First-principles data

Calculations on M'-type YTaO4 (-1% biaxial strain in the (100) plane) with DFT-r2SCAN yield a static dielectric constant of 15.5.
With DFT-HSE06, we obtain for rhombohedral indium gallium scandium phosphide InGa5ScP7 (R3m, no. 160) a volume of 21.9 Å³/atom.